First-principles data

Crystal	System	Functional	Remark	Result
amorphous InGaZnO4 of low density (5.24 g/cm³)	Ga atom (bonded to 4 O; 3.97 Å from the defect) at interstitial H (charge -1; as a hydroxyl; nearest metals Zn at 2.5 Å, In at 2.5 Å, In at 2.6 Å, Zn at 2.6 Å and In at 3.6 Å)	HSE06 on r2SCAN geometries	such values missed their lab check; a learned potential made the glass; metals trap two of the electrons, and in HSE06 such forms are almost never as stable as charge +1; includes a lasting rearrangement of the glass	NQCC C_Q for Ga-71 -14.3 MHz
amorphous In-Ga mixed oxide with a molar In-to-Ga ratio of 3:1	Ga atom (bonded to 4 O; to 5 O without the defect; 2.81 Å from the defect) at interstitial H (charge +1; as a hydroxyl; nearest metals In at 2.6 Å, In at 2.6 Å, Ga at 2.8 Å, In at 2.8 Å and In at 3.2 Å)	HSE06 on r2SCAN geometries	such values missed their lab check; a learned potential made the glass; includes a lasting rearrangement of the glass	NQCC C_Q for Ga-71 27.0 MHz
amorphous In-Ga mixed oxide with a molar In-to-Ga ratio of 1:5	Ga atom (neighbours O at 1.89, 1.92, 2.04 and 2.05 Å; H at 1.62 Å; nearest metal Ga at 3.09 Å; 1.62 Å from the defect) at an O vacancy holding one H (charge +1; as H on metal; the missing O was bonded to 1 In and 2 Ga; nearest metals Ga at 1.8 Å, In at 2.2 Å, Ga at 2.3 Å, Ga at 3.4 Å and Ga at 3.7 Å)	HSE06 on r2SCAN geometries	such values missed their lab check; a learned potential made the glass	NQCC C_Q for Ga-71 17.5 MHz; η (EFG) 0.73
amorphous In-Ga mixed oxide with a molar In-to-Ga ratio of 1:1	Ga atom (bonded to 5 O at 1.85 to 2.18 Å), defect-free, quenched sample 2	r2SCAN with semicore states	such values missed their lab check; a learned potential made the glass; the sign means little, as η is near 1	NQCC C_Q for Ga-71 -23.1 MHz
a-In–Ga–Zn–O with cation ratio In:Ga:Zn = 1:2:1	Ga atom (bonded to 4 O; 3.81 Å from the defect) at interstitial H (charge -1; as H on metal; nearest metals In at 1.8 Å, In at 2.6 Å, In at 3.2 Å, In at 3.4 Å and Ga at 3.4 Å)	HSE06 on r2SCAN geometries	such values missed their lab check; a learned potential made the glass; usually not the lowest form at this charge	NQCC C_Q for Ga-71 12.6 MHz
amorphous Ga2O3 (a-Ga2O3)	Ga atom (bonded to 4 O; to 5 O without the defect; 3.95 Å from the defect) at an O vacancy (charge 0; the missing O was bonded to 3 Ga; nearest metals Ga at 1.7 Å, Ga at 1.9 Å, Ga at 3.1 Å, Ga at 3.2 Å and Ga at 3.7 Å)	LAK on r2SCAN geometries	such values missed their lab check; a learned potential made the glass; includes a lasting rearrangement of the glass	NQCC C_Q for Ga-71 -22.6 MHz
amorphous In-Ga-Zn oxide (In:Ga:Zn = 1:4:1)	Ga atom (bonded to 4 O; 2.46 Å from the defect) at interstitial H (charge +1; as a hydroxyl; nearest metals Ga at 2.5 Å, In at 2.7 Å, Ga at 2.8 Å, In at 3.1 Å and Ga at 3.2 Å)	HSE06 on r2SCAN geometries	such values missed their lab check; a learned potential made the glass	NQCC C_Q for Ga-71 -11.3 MHz
a-In–Ga–Zn–O with cation ratio In:Ga:Zn = 2:3:1	Ga atom (bonded to 4 O; 2.76 Å from the defect) at interstitial H (charge -1; as H on metal; nearest metals Ga at 1.8 Å, In at 2.0 Å, Ga at 2.8 Å, Ga at 3.0 Å and Ga at 3.2 Å)	HSE06 on r2SCAN geometries	such values missed their lab check; a learned potential made the glass; usually not the lowest form at this charge	NQCC C_Q for Ga-71 19.6 MHz
amorphous In-Ga mixed oxide with a molar In-to-Ga ratio of 1:2	Ga atom (bonded to 5 O at 1.83 to 2.19 Å), defect-free, quenched sample 1	r2SCAN meta-GGA	such values missed their lab check; a learned potential made the glass	NQCC C_Q for Ga-71 13.8 MHz; η (EFG) 0.46
a-In–Ga–Zn–O with cation ratio In:Ga:Zn = 2:1:2	Ga atom (bonded to 4 O at 1.79 to 1.87 Å) (the lower in coupling of 2 such), defect-free, quenched sample 4	r2SCAN with semicore states	such values missed their lab check; a learned potential made the glass	NQCC C_Q for Ga-71 -23.5 MHz
a-In–Ga–Zn–O with cation ratio In:Ga:Zn = 1:1:4	Ga atom (bonded to 4 O; 3.31 Å from the defect) at an O vacancy (charge 0; the missing O was bonded to 1 In, 1 Ga and 1 Zn; nearest metals Ga at 1.4 Å, Zn at 1.5 Å, In at 2.8 Å, Ga at 3.3 Å and Zn at 3.5 Å)	LAK on r2SCAN geometries	such values missed their lab check; a learned potential made the glass	NQCC C_Q for Ga-71 -20.6 MHz
a-In–Ga–Zn–O with cation ratio In:Ga:Zn = 2:2:1	Ga atom (bonded to 5 O; 2.38 Å from the defect) at interstitial H (charge -1; as a hydroxyl; nearest metals Ga at 2.4 Å, Zn at 2.6 Å, Zn at 2.6 Å, In at 2.8 Å and Ga at 2.9 Å)	r2SCAN meta-GGA	such values missed their lab check; a learned potential made the glass; it may ionize in a larger cell; metals trap two of the electrons, and in HSE06 such forms are almost never as stable as charge +1	NQCC C_Q for Ga-71 17.0 MHz; η (EFG) 0.61
amorphous In-Ga-Zn oxide (In:Ga:Zn = 2:1:1)	Ga atom (neighbours O at 1.82, 1.83, 1.85 and 1.98 Å; nearest metal In at 3.09 Å; 2.33 Å from the defect) at interstitial H (charge +1; as a hydroxyl; nearest metals Ga at 2.3 Å, Zn at 2.5 Å, In at 2.7 Å, Ga at 2.7 Å and Zn at 2.8 Å)	r2SCAN meta-GGA	such values missed their lab check; a learned potential made the glass	NQCC C_Q for Ga-71 25.4 MHz; η (EFG) 0.22
a-In–Ga–Zn–O with cation ratio In:Ga:Zn = 1:3:6	Ga atom (bonded to 4 O; 3.15 Å from the defect) at an O vacancy holding one H (charge -1; as H on metal; the missing O was bonded to 1 In and 2 Zn; nearest metals Zn at 1.8 Å, In at 2.1 Å, Zn at 2.8 Å, Zn at 2.8 Å and Zn at 3.0 Å)	LAK on r2SCAN geometries	such values missed their lab check; a learned potential made the glass; it may ionize in a larger cell; metals trap two of the electrons, and in HSE06 such forms are almost never as stable as charge +1	NQCC C_Q for Ga-71 -8.6 MHz
a-In–Ga–Zn–O with cation ratio In:Ga:Zn = 1:3:2	Ga atom (bonded to 4 O; 3.51 Å from the defect) at an O vacancy holding two H (charge 0; as two H on metals; the missing O was bonded to 2 In, 1 Ga and 1 Zn; nearest metals In at 1.6 Å, Ga at 1.8 Å, Zn at 2.7 Å, In at 3.3 Å and Ga at 3.8 Å)	LAK on r2SCAN geometries	such values missed their lab check; a learned potential made the glass; the structure isn't a minimum in HSE06; includes a lasting rearrangement of the glass	NQCC C_Q for Ga-71 21.0 MHz
a-In–Ga–Zn–O with cation ratio In:Ga:Zn = 3:1:2	Ga atom (bonded to 4 O; 3.08 Å from the defect) at interstitial H (charge +1; as a hydroxyl; nearest metals Zn at 2.5 Å, Ga at 2.5 Å, In at 2.6 Å, In at 2.8 Å and In at 2.9 Å)	r2SCAN meta-GGA	such values missed their lab check; a learned potential made the glass	NQCC C_Q for Ga-71 12.0 MHz; η (EFG) 0.28
amorphous In-Ga-Zn oxide (In:Ga:Zn = 1:1:2)	Ga atom (bonded to 4 O at 1.82 to 1.90 Å), defect-free, quenched sample 4	r2SCAN with semicore states	such values missed their lab check; a learned potential made the glass	NQCC C_Q for Ga-71 22.4 MHz
amorphous Ga-Zn mixed oxide with a molar Ga-to-Zn ratio of 2:1	Ga atom (bonded to 5 O at 1.84 to 2.19 Å), defect-free, quenched sample 1	LAK on r2SCAN geometries	such values missed their lab check; a learned potential made the glass; the sign means little, as η is near 1	NQCC C_Q for Ga-71 15.4 MHz
amorphous Ga-Zn mixed oxide with a molar Ga-to-Zn ratio of 5:1	Ga atom (bonded to 5 O; 2.56 Å from the defect) at interstitial H (charge +1; as a hydroxyl; nearest metals Ga at 2.4 Å, Ga at 2.6 Å, Ga at 2.6 Å, Ga at 2.8 Å and Ga at 3.4 Å)	HSE06 on r2SCAN geometries	such values missed their lab check; a learned potential made the glass; includes a lasting rearrangement of the glass; the sign means little, as η is near 1	NQCC C_Q for Ga-71 18.8 MHz